Simulation summary

We ran PBEsol on orthorhombic PtSi (010) (3.6 Å thick film) (remark: doubtful) and found that its DOS near EF (about ±0.4 eV) is 0.532 states/eV per atom.
We ran PW91 on Mg₂Ag₅ [Immm, orthorhombic] and found that its DOS near EF (about ±0.4 eV) is 0.279 states/eV per atom.